DFT results

formula & space group & system & functional & result & observed \\
\hline
silica & Pna2$_{1}$ & -1.5% uniaxial strain along [001] & PBE & strain energy per atom 0.960 meV/atom; longitudinal stress in uniaxial tension (+) or compression (−) -0.984 GPa & - \\
ClKSe$_{3}$ & R3m & - & MACE-MPA-0 (machine-learned potential) & softest optical mode frequency at q = 0 (negative if unstable) -37.36 cm^-1 & - \\
GST & Cm & +1.2% biaxial strain in the (100) plane & HSE03 & calculated E$_{gap}$ 0.00 eV & unstrained Ge2Sb2Te5 (hexagonal, P-3m1): optical gap 0.5 eV \\
Cu3VSe2S2 & Cmm2 & -1.2% biaxial strain in the (010) plane & PBEsol & calculated E$_{gap}$ 0.82 eV & - \\